According to r²SCAN, Y6Mg2ON in Fm-3m has a real part of the relative permittivity at 633 nm of 5.2 and an imaginary part of the dielectric function at 633 nm of 14.